Mo$_{3}$Se$_{2}$STe$_{3}$, 2D form
functional: r²SCAN
remark: doubtful: it includes the strain energy of another functional's geometry
ΔH$_{f}$: -0.52 eV per atom

alpha-titanium nitride iodide in Pmmn, No. 59, 2D form, layer count 1
functional: PBE+D3(BJ)
ΔH$_{f}$: -1.30 eV per atom

W$_{2}$MoS$_{5}$Se in Cm, No. 8, 2D form, layer count 1
functional: PBE+D3(BJ)
ΔH$_{f}$: -0.81 eV per atom

Li2Ag2Sn2Sb3As in Fmm2
functional: PET-OMat-S (machine-learned potential)
ΔH$_{f}$: -0.16 eV per atom

wurtzite zinc monosulfide
functional: revPBE
remark: doubtful: it includes the strain energy of another functional's geometry
ΔH$_{f}$: -0.77 eV per atom
experiment: ZnS (zinc blende, F-43m): formation enthalpy -203 kJ/mol (298 K)

W2MoS4Se2 in Cm
functional: rev-vdW-DF2
remark: doubtful: it includes the strain energy of another functional's geometry
ΔH$_{f}$: -0.90 eV per atom

Sn$_{3}$SiS$_{8}$ in C2, No. 5
functional: r²SCAN
remark: doubtful: it includes the strain energy of another functional's geometry
ΔH$_{f}$: -0.51 eV per atom

titanium nickel silicide TiNiSi$_{4}$ in R$\bar{3}$m, No. 166
functional: PBE
ΔH$_{f}$: -0.34 eV per atom

Al3As2PO12 in C2
functional: PBE
ΔH$_{f}$: -2.21 eV per atom

ZrSeTe in P3m1
functional: r²SCAN
remark: doubtful: it includes the strain energy of another functional's geometry
ΔH$_{f}$: -1.29 eV per atom

indium gallium aluminum nitride InGaAlN$_{3}$ in P2$_{1}$, No. 4
functional: PBE
remark: doubtful: it includes the strain energy of another functional's geometry
ΔH$_{f}$: -0.54 eV per atom

Sb4S3Se3 in Pm
functional: rev-vdW-DF2
ΔH$_{f}$: -0.32 eV per atom

CoFe in P21/m
functional: LDA
remark: doubtful: it includes the strain energy of another functional's geometry
ΔH$_{f}$: 0.08 eV per atom

Tl4C2TeSe in R3m
functional: PBEsol
ΔH$_{f}$: 0.86 eV per atom

WMoSeS$_{3}$ in P3m1, No. 156
functional: LDA
remark: doubtful: it includes the strain energy of another functional's geometry
ΔH$_{f}$: -0.94 eV per atom

BiSbSeTe$_{2}$ in Pm, No. 6
functional: PET-OMAD-S+D3(BJ) (machine-learned potential)
ΔH$_{f}$: -0.22 eV per atom